Simulation summary

compound & case & theory & remark & result \\
\hline
elementary step CH3CH* → CH2CH* + H* at the Ni/Si-terminated (111) surface of NiSi & - & RPBE//rev-vdW-DF2 & - & ETS − EIS, with the adsorbed reactant as initial state 1.42 eV \\
amorphous oxide with a metal composition of In:Ga:Zn = 2:1:2 & O atom (bonded to 3 In; to 3 In and 1 Ga without the defect; 3.58 Å from the defect) at an O vacancy (charge +2; the missing O was bonded to 2 In, 1 Ga and 1 Zn; nearest metals Zn at 1.9 Å, Ga at 2.0 Å, In at 2.4 Å, In at 2.6 Å and Ga at 3.3 Å) & r²SCAN & such values missed their lab check; a learned potential made the glass & C_Q(¹⁷O) 2.72 MHz; asymmetry ηQ of the quadrupole coupling tensor 0.82 \\
a free-standing (010) film of 6 cation layers cut from polar orthorhombic (Pca21) Hf0.5Zr0.5O2 & polar axis c, Hf and Zr in alternate planes, in-plane lattice relaxed, with areas as cut, bare & PBEsol on r²SCAN+rVV10 geometries & not checked against measurements & specific surface energy (mean of both faces) 1.79 J/m2; energy above the bulk monoclinic (P21/c) polymorph 549.8 meV per cation; energy of the parent bulk crystal relative to the bulk monoclinic (P21/c) phase 55.2 meV per cation; size of the vacuum-level shift from one face to the other 0.00 eV \\
pristine W(110) & reaction [C6H5N]H* + Mo(NtBu)2(NMe2)2 → [C6H5N]Mo(NtBu)2(NMe2)* + HNMe2 (Mo(NtBu)2(NMe2)2 = bis(tert-butylimido)bis(dimethylamido)molybdenum) at a full inhibitor layer of aniline (bound by aniline → C6H6N* + ½ H2; 2.0 per nm²), supercell area of 1.48 nm² & r²SCAN+rVV10 & not checked against measurements; from a constrained structure, not a true saddle & ΔETS (vs. separated reactants) -0.68 eV; activation barrier from the adsorbed state 0.47 eV \\
amorphous oxide with a metal composition of In:Ga:Zn = 2:3:1 & Ga atom (bonded to 4 O; 3.03 Å from the defect) at interstitial H (charge +1; as a hydroxyl; nearest metals Ga at 2.6 Å, In at 2.6 Å, Ga at 2.7 Å, In at 2.8 Å and In at 3.0 Å) & r²SCAN & not checked against measurements; a learned potential made the glass; without the cell's charged background, about 0.2 eV higher per unit of positive charge; with the core hole its sign may differ & ΔEB(Ga 1s, initial state) with respect to the pristine-film Ga average 0.21 eV; initial-state ΔBE(Ga 1s) vs. the same atom without the defect -0.05 eV \\
reaction Ti(N(CH3)2)4(g) + 3 Al(C2H5)3(g) → Al3Ti(s) + 4 CH3NCH2(g) + 9 C2H4(g) + 13/2 H2(g) & - & r²SCAN+rVV10//rev-vdW-DF2 & this method missed its lab check, putting depositions too far uphill & electronic reaction energy ΔEr 14.42 eV; Gibbs free energy of reaction at 200 °C and 1 bar partial pressure of each gas 2.81 eV; Gibbs free energy of reaction at 300 °C and 1 bar partial pressure of each gas 0.79 eV; Gibbs free energy of reaction at 400 °C and 1 bar partial pressure of each gas -1.23 eV \\
gaseous OsF2 & name: osmium difluoride & B2GP-PLYP-D3(BJ)//ωB97X-D3(BJ) & the triplet is spin-contaminated, so the true gap may differ much & quintet-to-triplet electronic energy change 0.57 eV \\
removal of one fluorine atom from an isolated SeF6 molecule to leave SeF5 & - & ωB97M-V//ωB97X-D3(BJ) & not checked against measurements & ΔE_diss(0 K) 3.62 eV \\
a-InGaO (In:Ga = 1:2) & O atom (bonded to 2 In and 2 Ga; 3.77 Å from the defect) at interstitial H (charge +1; as a hydroxyl; nearest metals Ga at 2.4 Å, Ga at 2.4 Å, Ga at 2.7 Å, Ga at 2.8 Å and Ga at 3.0 Å) & r²SCAN & such values missed their lab check; a learned potential made the glass; includes a lasting rearrangement of the glass; the sign means little, as η is near 1 & C_Q(¹⁷O) -1.92 MHz; asymmetry ηQ of the quadrupole coupling tensor 0.94 \\
the reactant complex of the gas-phase ligand exchange Si(CH3)3(N(CH3)2) + AlH3 → SiH(CH3)2(N(CH3)2) + AlH2(CH3) & singlet & ωB97X-D3(BJ) & - & relative entropy at 298 K and 1 bar (vs. separated reactants) -171.0 J/(mol K); N–Al bond length (additional bond between the reactants) 2.04 Å; N-Al Mayer bond order (extra bond between the reactants) 0.51; sum of Hirshfeld charges on the atoms of the first reactant 0.32 e \\
gaseous GeMe3(OCH2CF3) & name: trimethyl(2,2,2-trifluoroethoxy)germane & B2GP-PLYP-D3(BJ)//ωB97X-D3(BJ) & not checked against measurements; the ion is at best metastable; a dipole-bound anion wouldn't show in this basis & electron affinity (adiabatic) -0.78 eV \\
*RhCl3 + *B → *RhCl2 + *BCl on Rh(111) & - & rev-vdW-DF2 & this method puts whole depositions too far uphill & reaction energy for separately adsorbed reactants and products -0.56 eV \\